| compound | space group | system | method | remark | result |
|---|---|---|---|---|---|
| Mn6FeSnN2(100) surface | Fm-3m, #225 | - | r²SCAN | on the Mn2FeSn side of (100), next to Fe and Mn | r2SCAN dissociative adsorption energy of H2 (adjacent fragments) -0.81 eV |
| Sc6SbSe4 | Cmcm | - | r²SCAN+rVV10 | - | largest site-resolved magnetic moment 0.07 μ_B; saturation magnetic polarisation Js 0.02 T; absolute spin polarisation at the Fermi level 7 % |
| La4IrTe3 | Cmmm | - | r²SCAN+rVV10 | - | modulus of rigidity (G) 27 GPa; Young's modulus E 70 GPa |
| Ta3Te4Se2 | C2/m, #12 | - | r²SCAN+rVV10 | - | elongation ratio of the Wulff shape 1.02; flatness of the equilibrium crystal shape 2.64; area fraction of the dominant facet family in the Wulff shape 48 %; average surface energy of the equilibrium crystal shape 0.37 J m-2; energy of formation of a 5 nm nanocrystal -0.498 eV atom⁻¹; Wadell sphericity of the Wulff polyhedron 0.78 |
| Sr3MoO6 | R-3, #148 | - | r²SCAN | - | ΔEf -2.9 eV atom⁻¹ |
| Ga2GeO5 | Pnnm, #58 | - | HSE06 | - | V/N 12 Å³/atom |
| half-Heusler MgPdSb(110) surface | - | - | r²SCAN+rVV10 | - | surface energy σ 1.1 J m-2 |
| Hf15VO32 | Cm, #8 | - | r²SCAN | the magnetic order is undecided | net spin moment 0.0 Bohr magnetons per atom |
| Ga3AsTeSe2 | Cm, #8 | - | r²SCAN+rVV10 | - | mass density 5.31 g cm⁻³; energy above the lowest-energy combination of other phases 27 meV/atom; atomization energy per atom 3.39 eV atom⁻¹ |
| DyTh2 | P-3m1, #164 | - | r²SCAN | 4f moments left out | net spin moment 0.0 Bohr magnetons per atom |
| Eu2CdTl | Fm-3m, #225 | - | r²SCAN+rVV10 | - | modulus of rigidity (G) 21 GPa; Young's modulus E 54 GPa |
| Ba2W2N5 | P21/c | (100) surface | r²SCAN | - | surface energy σ 0.7 J m-2 |
| Ag24FeP23S24 | Cm, #8 | - | r²SCAN | - | V/N 21 Å³/atom |
| Hg4MnGa2Te8 | I-4m2, #119 | - | r²SCAN+rVV10 | - | ΔEf -0.3 eV atom⁻¹ |
| Al2CS | Pna21, #33 | - | r²SCAN | - | ΔEf -0.7 eV atom⁻¹ |
| Sr7AgZr8(BO3)16 | P-1 | - | r²SCAN0 | - | ΔEf -3.1 eV atom⁻¹ |
| Y3ScO6 | Ia-3, #206 | - | G0W0@r²SCAN, before the exciton | - | computed G0W0 band gap without excitonic effects 5.91 eV |
| CrSi2-type tantalum digermanide(10-11) surface | - | - | r²SCAN | - | work function 4.6 eV |
| Ca2PtN2 | I4/mmm, #139 | - | r²SCAN | - | ΔEf -0.9 eV atom⁻¹ |
| KTe | P63/mmc | - | r²SCAN | - | net spin moment 0.0 Bohr magnetons per atom |
| ZrTiNbN4 | Amm2, #38 | neutral v_N defect | r²SCAN | - | change in net spin moment caused by a single vacancy 0.00 μ_B |
| Pb8In15AlO40 | Cm, #8 | - | r²SCAN | - | net spin moment 0.0 Bohr magnetons per atom |
| Pb3(BO3)2(001) surface | C2/m, #12 | - | r²SCAN | - | ionization potential 5.4 eV |
| MgRuO4 | P2/c, #13 | - | HSE06 | - | computed lowest direct bandgap 1.46 eV |